Simulation summary

Within r2SCAN, an O atom (bonded to 3 Ga at 1.84 to 1.96 Å) in amorphous InGaZnO4 (defect-free, quenched sample 7) (remark: such values missed their lab check; a learned potential made the glass) is found to have a ¹⁷O C_Q of 4.83 MHz and an asymmetry parameter η of the electric field gradient tensor of 0.41. An O atom (bonded to 1 In and 2 Ga; 2.63 Å from the defect) at interstitial H (charge -1; as H on metal; nearest metals In at 1.8 Å, In at 1.9 Å, Ga at 2.7 Å, Ga at 3.2 Å and In at 3.4 Å) in amorphous In-Ga-Zn oxide (In:Ga:Zn = 2:2:1) was studied in LAK on r2SCAN geometries (remark: such values missed their lab check; a learned potential made the glass; usually not the lowest form at this charge), where its ¹⁷O C_Q equals 4.61 MHz. An O atom (bonded to 1 In, 1 Ga and 2 Zn; 2.48 Å from the defect) at interstitial H (charge -1; as H on metal; nearest metals Ga at 1.6 Å, Zn at 1.9 Å, Ga at 2.5 Å, Zn at 3.2 Å and Zn at 3.5 Å) in amorphous mixed oxide of indium, gallium and zinc in the atomic proportions 1:3:6 was studied in HSE06 on r2SCAN geometries (remark: such values missed their lab check; a learned potential made the glass; usually not the lowest form at this charge), where its ¹⁷O C_Q equals 3.55 MHz. Within LAK on r2SCAN geometries, an O atom (bonded to 1 In and 3 Zn; to 1 In and 4 Zn without the defect; 3.73 Å from the defect) at an O vacancy holding one H (charge +1; as H on metal; the missing O was bonded to 2 In and 1 Ga; nearest metals In at 2.1 Å, In at 2.4 Å, Zn at 2.6 Å, Ga at 2.7 Å and Zn at 3.1 Å) in amorphous mixed oxide of indium, gallium and zinc in the atomic proportions 2:1:1 (remark: such values missed their lab check; a learned potential made the glass) is found to have a ¹⁷O C_Q of 1.58 MHz. An O atom (bonded to 4 In; 3.74 Å from the defect) at an O vacancy holding two H (charge +2; as one H on metal and a hydroxyl; the missing O was bonded to 3 In; nearest metals In at 1.8 Å, In at 2.3 Å, In at 2.3 Å, In at 3.2 Å and In at 3.6 Å) in amorphous mixed oxide of indium, gallium and zinc in the atomic proportions 10:1:1 was studied in LAK on r2SCAN geometries (remark: such values missed their lab check; a learned potential made the glass), where its ¹⁷O C_Q equals 2.70 MHz. An O atom (bonded to 3 In and 1 Zn; 3.62 Å from the defect) at an O vacancy holding one H (charge -1; as H on metal; the missing O was bonded to 3 In; nearest metals In at 1.5 Å, In at 2.1 Å, In at 2.4 Å, Zn at 2.4 Å and In at 3.6 Å) in amorphous In-Zn oxide (In:Zn = 2:1) was studied in LAK on r2SCAN geometries (remark: such values missed their lab check; a learned potential made the glass; it may ionize in a larger cell; metals trap two of the electrons, and in HSE06 such forms are almost never as stable as charge +1; includes a lasting rearrangement of the glass), where its ¹⁷O C_Q equals 2.72 MHz. Within HSE06 on r2SCAN geometries, an O atom (bonded to 3 In and 1 Ga; 2.80 Å from the defect) at an O vacancy holding one H (charge +1; as H on metal; the missing O was bonded to 2 In, 1 Ga and 1 Zn; nearest metals In at 2.0 Å, In at 2.2 Å, Ga at 2.3 Å, Zn at 2.9 Å and Ga at 3.3 Å) in amorphous mixed oxide of indium, gallium and zinc in the atomic proportions 3:1:2 (remark: such values missed their lab check; a learned potential made the glass) is found to have a ¹⁷O C_Q of -2.75 MHz. An O atom (bonded to 1 In and 2 Zn; 3.73 Å from the defect) at an O vacancy holding one H (charge -1; as H on metal; the missing O was bonded to 1 In, 1 Ga and 1 Zn; nearest metals Ga at 1.8 Å, Zn at 2.0 Å, In at 2.5 Å, Zn at 3.0 Å and Zn at 3.3 Å) in amorphous mixed oxide of indium, gallium and zinc in the atomic proportions 2:1:2 was studied in r2SCAN (remark: such values missed their lab check; a learned potential made the glass; it may ionize in a larger cell; metals trap two of the electrons, and in HSE06 such forms are almost never as stable as charge +1; includes a lasting rearrangement of the glass), where its ¹⁷O C_Q equals 4.24 MHz and its asymmetry parameter η of the electric field gradient tensor equals 0.66.